Computed values

compound & space group & theory & mean atomic volume [Å3/atom] \\
\hline
SnVNb$_{2}$ & Ama2, no. 40 & AM05 & 17.2 \\